{"formula": "Au3LaTe3", "sg": "R-3, #148", "case": "197Au Mössbauer spectrum", "xc": "r2SCAN+rVV10", "quadrupole splitting (Au) [mm/s]": 2.22, "field gradient Vzz (Au) [×10²¹ V/m²]": 19.5, "field gradient's asymmetry (Au)": 0.66}
{"formula": "Te2Se", "sg": "P6_3mc, #186", "xc": "r2SCAN+rVV10", "rms displacement along one axis at 298 K (Te) [Å]": 0.133, "rms displacement along one axis at 298 K (Se) [Å]": 0.130}
{"formula": "Ba2Ni2Rh", "sg": "R-3m", "xc": "r2SCAN+rVV10", "field gradient Vzz (Ba) [×10²¹ V/m²]": -2.77, "field gradient's asymmetry (Ba)": 0.00, "quadrupole coupling size (Ba) [MHz]": 15.8, "highest NQR line (Ba) [MHz]": 7.90}
{"formula": "In3PtPd2Zr3", "sg": "P-62m, #189", "xc": "DFT (r2SCAN)", "field gradient Vzz (Pt) [×10²¹ V/m²]": 17.6, "field gradient's asymmetry (Pt)": 0.00}
{"formula": "cubic PdSb2(111) on trigonal Ta2N(0001)", "xc": "r2SCAN+rVV10", "remark": "the work of separation and contact potential missed their lab checks", "contact potential [eV]": -0.25}
{"formula": "SnSb2Te4", "sg": "R-3m, #166", "case": "121Sb Mössbauer spectrum", "xc": "r2SCAN+rVV10", "quadrupole coupling (Sb) [mm/s]": 0.19, "field gradient Vzz (Sb) [×10²¹ V/m²]": -0.44, "field gradient's asymmetry (Sb)": 0.00}
{"formula": "Cu2GeS3", "sg": "Imm2, #44", "case": "hydrogen in an interstitial position", "xc": "hybrid DFT (HSE06)", "transition level above valence band (+1/-1) [eV]": 0.49, "transition level below conduction band (+1/-1) [eV]": 0.15}
{"formula": "LaOs2Si2", "sg": "I4/mmm", "xc": "DFT (r2SCAN)", "quadrupole coupling size (Os) [MHz]": 420, "highest NQR line (Os) [MHz]": 210}
{"formula": "IrCa3Ge3", "sg": "Cmcm, #63", "case": "193Ir Mössbauer spectrum", "xc": "DFT (r2SCAN)", "quadrupole splitting (Ir) [mm/s]": 2.95, "field gradient Vzz (Ir) [×10²¹ V/m²]": 17.6, "field gradient's asymmetry (Ir)": 0.73}
{"formula": "Al8Ir2Ti", "sg": "Immm, #71", "case": "193Ir Mössbauer spectrum", "xc": "DFT (r2SCAN)", "quadrupole splitting (Ir) [mm/s]": -2.96, "field gradient Vzz (Ir) [×10²¹ V/m²]": -19.0, "field gradient's asymmetry (Ir)": 0.26}
{"formula": "InIr2Mg8", "sg": "C2/m, #12", "xc": "DFT (r2SCAN)", "field gradient Vzz (Ir) [×10²¹ V/m²]": -4.09, "field gradient's asymmetry (Ir)": 0.72, "quadrupole coupling size (Ir) [MHz]": 80.8, "highest NQR line (Ir) [MHz]": 43.7}
{"formula": "Cs2Au2Tl", "sg": "C2/c", "xc": "DFT (r2SCAN)", "field gradient Vzz (Au) [×10²¹ V/m²]": 18.9, "field gradient's asymmetry (Au)": 0.42}
{"formula": "C30H18N4", "sg": "P-1", "xc": "r2SCAN+rVV10 shifted to the HSE06 gap", "refractive index at 589 nm": 2.90}
{"formula": "BaOsO4Br", "sg": "C2/m", "case": "189Os Mössbauer spectrum", "xc": "r2SCAN+rVV10", "quadrupole coupling (Os) [mm/s]": 15.19, "field gradient Vzz (Os) [×10²¹ V/m²]": 21.3, "field gradient's asymmetry (Os)": 0.15}
{"formula": "Sr2FeIr", "sg": "R3m", "xc": "r2SCAN+rVV10", "field gradient's asymmetry (Fe)": 0.46, "field gradient Vzz (Ir) [×10²¹ V/m²]": -7.26, "field gradient's asymmetry (Ir)": 0.72, "quadrupole coupling size (Ir) [MHz]": 143, "highest NQR line (Ir) [MHz]": 77.5}
{"formula": "BiTeI", "sg": "P3m1", "case": "on the r2SCAN+rVV10 structure", "measured": "band gap 0.38 eV", "xc": "G0W0 and the Wannier-Mott model, for the lowest exciton, which may be dark or indirect", "remark": "with the binding by the Wannier–Mott model", "calculated optical gap [eV]": 1.79}
{"formula": "AlLaSr", "sg": "Cmcm, #63", "xc": "DFT (r2SCAN)", "volume [Å³ per atom]": 38.5}
{"formula": "C12H8N2NaO8P", "sg": "P-1, #2", "xc": "r2SCAN+rVV10 shifted to the HSE06 gap", "Abbe number": 11}
{"formula": "La3SbO3", "sg": "C2/m", "case": "F on O's site, site 4i at 0.31 0 0.59, in the growth that favours it most", "xc": "r2SCAN with HSE06 band edges", "formation energy with Fermi level at valence band top (charge +1) [eV]": 0.07, "formation energy with Fermi level at valence band top (charge 0) [eV]": 0.67}
{"formula": "InLaO3", "sg": "P6_3/mmc, #194", "case": "holes", "xc": "HSE06+SOC", "highest power factor over relaxation time (900 K) [×10¹⁰ W/(m K² s)]": 62}
{"formula": "La3ONS2", "sg": "C2/m, #12", "case": "substitutional carbon on the nitrogen site, at the defect's most favorable μ limit", "xc": "r2SCAN with HSE06 band edges", "formation energy with Fermi level at valence band top (charge +2) [eV]": 0.28}
{"formula": "IrYBN", "sg": "P4/nmm, #129", "xc": "DFT (r2SCAN)", "field gradient Vzz (Ir) [×10²¹ V/m²]": 44.2, "field gradient's asymmetry (Ir)": 0.00, "quadrupole coupling size (Ir) [MHz]": 873, "highest NQR line (Ir) [MHz]": 436}
{"formula": "amorphous Al2O3/WSe2 monolayer interface", "xc": "DFT (r2SCAN)", "remark": "a learned potential made the glass; this method failed its lab check", "insulator density [g/cm³]": 3.015, "insulator's optical permittivity": 2.713}
{"formula": "chalcopyrite AlCuS2", "case": "based on the r2SCAN crystal structure", "measured": "band gap 3.5 eV (chalcopyrite)", "xc": "G0W0@PBE", "calculated least direct gap [eV]": 3.23}